crystal  space group  system  functional  remark  surface energy per unit area [J m-2]  experiment
(0001) hexagonal Fe3Sn surface  #194  slab thickness = 6.4 Å  PET-OMat-S (machine-learned potential)  -  1.46  -
(10-10) trigonal ZrTa2C3 surface  #164  slab thickness = 11.0 Å  MACE-MPA-0 (machine-learned potential)  -  3.36  -
(010) orthorhombic rubidium aluminate surface  #33  slab thickness = 8.0 Å  PBEsol  doubtful: it includes the strain energy of another functional's geometry  1.15  -
(001) orthorhombic Sc2TaNbO8 surface  #71  slab thickness = 10.3 Å  PBE  doubtful: it includes the strain energy of another functional's geometry  0.46  -
(11-20) trigonal Ga3NAs2 surface  #156  slab thickness = 3.7 Å  PET-OMAD-S (machine-learned potential)  -  0.26  -
(110) zinc-blende gallium phosphide surface  -  slab thickness = 3.8 Å  PET-OMat-S+D3(BJ) (machine-learned potential)  -  0.85  surface energy 0.94 J/m² ((110) face, fracture energy, fracture experiments)
TaW3  R-3m  (0001) surface, 4.6 Å film  PBE  -  3.41  -
Ge2Sb2Te5  Cm  (010) surface, 12.0 Å film  LDA  doubtful: it includes the strain energy of another functional's geometry  0.26  -
(0001) hexagonal ReFe3 surface  #194  slab thickness = 10.0 Å  PBEsol  doubtful  3.40  -
galena (lead sulfide)  -  (110) surface, slab thickness = 16.7 Å  PBE  doubtful: it includes the strain energy of another functional's geometry  0.41  -
(100) orthorhombic WMo surface  #65  slab thickness = 6.3 Å  LDA  doubtful: it includes the strain energy of another functional's geometry  4.20  -
stishovite (silica)  #136  (100) surface, slab thickness = 8.4 Å  vdW-DF-cx  doubtful: it includes the strain energy of another functional's geometry  1.57  SiO2 (phase not stated): mean surface energy 0.307 J/m² (silica)